{"compound": "Ag2CdI4 (101) surface", "space_group": "I-42m, No. 121", "system": "17.0 Å film", "method": "DFT-LDA", "electron affinity [eV]": 4.26}
{"compound": "Ba2TaN3 (001) surface", "space_group": "C2/c, No. 15", "system": "13.2 Å film", "method": "rev-vdW-DF2", "electron affinity [eV]": 1.90}
{"compound": "ullmannite-type IrSbSe", "space_group": "P213", "system": "(001) surface, 12.4 Å film", "method": "r2SCAN meta-GGA", "electron affinity [eV]": 4.59}
{"compound": "CoAlCl6", "space_group": "C2, No. 5", "system": "freestanding sheet, 2 layers", "method": "rVV10", "electron affinity [eV]": 5.72}
{"compound": "HgZnTe2 (100) surface", "space_group": "Pmn21, No. 31", "system": "4.4 Å film", "method": "HISS+SOC", "electron affinity [eV]": 3.23}
{"compound": "Fr4RbBr5 (010) surface", "space_group": "Immm, No. 71", "system": "10.9 Å film", "method": "HISS", "electron affinity [eV]": 1.35}
{"compound": "CuGa2AsTe2", "system": "(100)-oriented slab, about 10 Å thick (on the ordered crystal's own axes), with Bi for the outermost As", "method": "DFT (PBEsol)", "electron affinity [eV]": 3.82}
{"compound": "V2Ti2O7 (010) surface", "space_group": "C2/m, No. 12", "system": "4.3 Å film", "method": "r2SCAN meta-GGA", "electron affinity [eV]": 3.84}
{"compound": "InGaAl3P5", "space_group": "Imm2", "system": "(100) surface, 7.8 Å film", "method": "SCAN+rVV10", "electron affinity [eV]": 4.21}
{"compound": "Na2Li2PbSb2 (0001) surface", "space_group": "R-3m, No. 166", "system": "8.4 Å film", "method": "DFT (PBEsol)", "electron affinity [eV]": 1.96}
{"compound": "sphalerite ZnTe (110) surface", "system": "17.1 Å film", "method": "LAK", "electron affinity [eV]": 3.15, "measured": "ZnTe (F-43m): electron affinity = 3.5 eV (300 K)"}
{"compound": "MgBe2S3 (010) surface", "space_group": "Cc, No. 9", "system": "5.5 Å film", "method": "LAK", "electron affinity [eV]": 2.52}
{"compound": "KBaHgSb (110) surface", "space_group": "F-43m, No. 216", "system": "8.7 Å film", "method": "N12-SX", "electron affinity [eV]": 2.30}
{"compound": "Hf2TiSe6", "space_group": "P-31m, No. 162", "system": "freestanding sheet, 4 layers", "method": "rVV10", "electron affinity [eV]": 5.42}
{"compound": "InGa2As2Sb (010) surface", "space_group": "Cm, No. 8", "system": "8.4 Å film", "method": "optPBE-vdW", "electron affinity [eV]": 4.04}
{"compound": "VPt3S4Se4", "space_group": "Pm, No. 6", "system": "freestanding sheet, 1 layer", "method": "rVV10", "remark": "doubtful", "electron affinity [eV]": 5.31}
{"compound": "InScO3 (11-20) surface", "space_group": "R3m, No. 160", "system": "6.8 Å film", "method": "DFT-LDA", "electron affinity [eV]": 4.05}
{"compound": "Zn6S5Te", "space_group": "C2", "system": "(100) surface, 11.6 Å film", "method": "DFT (PBEsol)", "electron affinity [eV]": 3.76}
{"compound": "CuGa2AsSe2 (100) surface", "space_group": "Cmc21, No. 36", "system": "11.9 Å film", "method": "r2SCAN+D3(BJ)-ATM", "electron affinity [eV]": 3.83}
{"compound": "In2SnO5 (001) surface", "space_group": "Cmcm, No. 63", "system": "5.2 Å film", "method": "HSE12", "electron affinity [eV]": 3.96}
{"compound": "YTaN2O (010) surface", "space_group": "Pmc21, No. 26", "system": "18.4 Å film", "method": "r2SCAN meta-GGA", "electron affinity [eV]": 2.65}
{"compound": "SrCuAs (11-20) surface", "space_group": "P-6m2, No. 187", "system": "4.2 Å film", "method": "DFT-LDA", "electron affinity [eV]": 2.95}
{"compound": "CsTiSeS2 (100) surface", "space_group": "P-1, No. 2", "system": "10.8 Å film", "method": "r2SCAN meta-GGA", "electron affinity [eV]": 3.95}
{"compound": "Sr3Cu2O5 (010) surface", "space_group": "Immm, No. 71", "system": "3.9 Å film", "method": "r2SCAN meta-GGA", "electron affinity [eV]": 3.48}